## Ni2ZnGa (space group No. 123)
r²SCAN results
electrons per atom (filled shells, Ga 4p): 2.6
band centre from the Fermi level (filled shells, Ga 4p): -4.67 eV

## LiBaPuTe3 (space group Cmcm)
r²SCAN+rVV10 results
electrons per atom (filled shells, Ba 5p): 6.0
band centre from the valence band top (filled shells, Ba 5p): -13.36 eV
electrons per atom (filled shells, Pu 6d): 2.2
electrons per atom (filled shells, Pu 5f): 5.4
band centre from the valence band top (filled shells, Pu 5f): -0.68 eV
electrons per atom (filled shells, Te 5s): 1.7

## NaBeAs (space group No. 194)
r²SCAN results
electrons per atom (filled shells, As 4s): 1.3
band centre from the valence band top (filled shells, As 4s): -10.44 eV
electrons per atom (filled shells, As 4p): 4.0
band centre from the valence band top (filled shells, As 4p): -2.22 eV

## Sc6Sn2Sb (space group P-62m)
r²SCAN results
electrons per atom (filled shells, Sc 3d): 1.9
band centre from the Fermi level (filled shells, Sc 3d): -1.56 eV
electrons per atom (filled shells, Sn 5s): 1.4
band centre from the Fermi level (filled shells, Sn 5s): -7.80 eV
electrons per atom (filled shells, Sn 5p): 3.5
band centre from the Fermi level (filled shells, Sn 5p): -2.38 eV

## BaAu (space group No. 63)
r²SCAN results
electrons per atom (filled shells, Ba 5p): 6.0
band centre from the Fermi level (filled shells, Ba 5p): -14.30 eV
electrons per atom (filled shells, Au 5d): 9.8
band centre from the Fermi level (filled shells, Au 5d): -4.61 eV

## MgMnCo2 (space group No. 123)
r²SCAN results
electrons per atom (filled shells, Mn 3d): 5.8
band centre from the Fermi level (filled shells, Mn 3d): -2.40 eV
electrons per atom (filled shells, Co 3d): 7.9
band centre from the Fermi level (filled shells, Co 3d): -1.97 eV

## LiPbNpO5 (space group No. 15)
r²SCAN results
electrons per atom (filled shells, Pb 6s): 1.9
band centre from the valence band top (filled shells, Pb 6s): -5.13 eV
electrons per atom (filled shells, Pb 6p): 0.8
band centre from the valence band top (filled shells, Pb 6p): -2.81 eV
electrons per atom (filled shells, Np 6d): 1.7
band centre from the valence band top (filled shells, Np 6d): -3.43 eV

## Yb2ZnOsO6 (space group No. 12)
r²SCAN results
electrons per atom (filled shells, Yb 5d): 1.0
band centre from the Fermi level (filled shells, Yb 5d): -5.45 eV
electrons per atom (filled shells, Yb 4f): 13.5
band centre from the Fermi level (filled shells, Yb 4f): -1.18 eV
electrons per atom (filled shells, Zn 3d): 9.9
band centre from the Fermi level (filled shells, Zn 3d): -6.47 eV

## MoSAt (space group No. 216)
r²SCAN+rVV10 results
electrons per atom (filled shells, Mo 4d): 5.2
band centre from the valence band top (filled shells, Mo 4d): -2.69 eV
electrons per atom (filled shells, S 3p): 4.3
band centre from the valence band top (filled shells, S 3p): -3.99 eV
electrons per atom (filled shells, At 6p): 5.1
band centre from the valence band top (filled shells, At 6p): -3.17 eV

## LaPt5Si2 (space group No. 71)
r²SCAN results
electrons per atom (filled shells, Si 3p): 2.8
band centre from the Fermi level (filled shells, Si 3p): -5.10 eV

## Pd3Pt3Al2 (space group No. 47)
r²SCAN results
electrons per atom (filled shells, Pd 4d): 9.3
band centre from the Fermi level (filled shells, Pd 4d): -3.07 eV
electrons per atom (filled shells, Pt 5d): 9.0
band centre from the Fermi level (filled shells, Pt 5d): -3.30 eV
electrons per atom (filled shells, Al 3p): 2.0
band centre from the Fermi level (filled shells, Al 3p): -4.46 eV

## CrNb2S6 (space group No. 12)
r²SCAN+rVV10 results
electrons per atom (filled shells, Cr 3d): 4.8
band centre from the Fermi level (filled shells, Cr 3d): -2.87 eV
electrons per atom (filled shells, Nb 4d): 3.9
electrons per atom (filled shells, S 3p): 4.4
band centre from the Fermi level (filled shells, S 3p): -3.55 eV